| compound | system | method | remark | valence band maximum relative to the vacuum above [eV] | conduction band minimum relative to the vacuum above [eV] |
|---|---|---|---|---|---|
| bilayer of GaSe-type GaInS2 (S-Ga-In-S from the bottom) on SnSe2 in AbC BccB stacking | atomic planes listed from the bottom, A/B/C for anions, layers strained to share one in-plane unit cell | DFT-LDA | not checked against measurements | -6.232 | -5.652 |